First-principles data

Compound	Symmetry	Case	Functional	Result
cubic CuMgPtSb	F-43m	-	N12	density of states within about 0.2 eV of the Fermi level 0.261 states/eV per atom; mean Fermi velocity 5.862 10⁵ m/s
delta-AuSn	P63/mmc	+1% uniaxial strain along [11-20]	r²SCAN	density of states within about 0.2 eV of the Fermi level 0.313 states/eV per atom; mean Fermi velocity 11.80 10⁵ m/s; Drude plasma energy (mean over directions) 7.458 eV; resistivity times mean free path, ρλ (mean over directions) 11.02 10⁻¹⁶ Ω m²
orthorhombic NbV<sub>2</sub>C	Cmcm	-	LAK	density of states within about 0.2 eV of the Fermi level 0.423 states/eV per atom
tetragonal Sr<sub>2</sub>Li<sub>2</sub>CoO<sub>2</sub>S<sub>2</sub>	I4/mmm	-	OFR2	density of states within about 0.2 eV of the Fermi level 0.251 states/eV per atom; spin polarisation near the Fermi level -63.28 %; largest spin moment on one atom 1.318 μB